First-principles data

formula; space group; case; functional; result
ordered Ge₀.₄Si₀.₆; P6₃/mmc; -; HSE06 hybrid DFT; density of states within about 0.2 eV of the Fermi level 0.302 states/eV per atom
Zr₃Co; Cmcm; +2.25% shear strain between [010] and [001]; HSE06 hybrid DFT; "density of states within about 0.2 eV of the Fermi level 0.879 states/eV per atom; energy relative to the unstrained cell 1.761 meV/atom; shear stress 1.232 GPa"
Ta2WGe2Si4; C222; -; GGA-PBEsol; density of states within about 0.2 eV of the Fermi level 0.239 states/eV per atom
Au₂Pd₂SnSb; R3m; on the lattice of Au2In2SnSb; GGA-PBEsol; "density of states within about 0.2 eV of the Fermi level 0.502 states/eV per atom; Drude plasma energy (mean over directions) 4.050 eV; Drude plasma energy (in the basal plane) 4.442 eV; Drude plasma energy (along c) 3.119 eV; resistivity times mean free path, ρλ (mean over directions) 17.26 10⁻¹⁶ Ω m²; resistivity times mean free path, ρλ (in the basal plane) 14.83 10⁻¹⁶ Ω m²"
MgMn₃Se₂Te₂; P3m1; at 8 GPa; DFT-LDA; "density of states within about 0.2 eV of the Fermi level 0.891 states/eV per atom; spin polarisation near the Fermi level 2.92 %; largest spin moment on one atom 2.200 μB"
LuCu₄Ga; Cmmm; -; TM; density of states within about 0.2 eV of the Fermi level 0.462 states/eV per atom
BaAg2; P6/mmm; -; GGA-PBEsol; "density of states within about 0.2 eV of the Fermi level 0.387 states/eV per atom; mean Fermi velocity 6.168 10⁵ m/s; shear modulus (Hill average) 16.31 GPa; Young's modulus (Hill average) 42.91 GPa; elastic constant C11 74.83 GPa; elastic constant C12 44.31 GPa"
CdY2ScN; P4/mmm; -; optB88-vdW; density of states within about 0.2 eV of the Fermi level 0.743 states/eV per atom
Ta4GeSi; I422; on the lattice of Hf4GeSi; HSE12; density of states within about 0.2 eV of the Fermi level 0.395 states/eV per atom
GaSnSe₃; P3̄1m; +0.75% biaxial strain in the (0001) plane; PBEsol+D3; density of states within about 0.2 eV of the Fermi level 0.098 states/eV per atom
zirconium disilicide (ZrSi₂); Cmcm; -1% biaxial strain in the (001) plane; OFR2; "density of states within about 0.2 eV of the Fermi level 0.220 states/eV per atom; energy relative to the unstrained cell 2.619 meV/atom; mean in-plane stress, positive in tension -2.570 GPa"
Co2PdPt5; I4/mmm; +2.4% uniaxial strain along [001]; HISS; "density of states within about 0.2 eV of the Fermi level 0.427 states/eV per atom; spin polarisation near the Fermi level -26.20 %; largest spin moment on one atom 2.588 μB; uniaxial stress, positive in tension 4.088 GPa"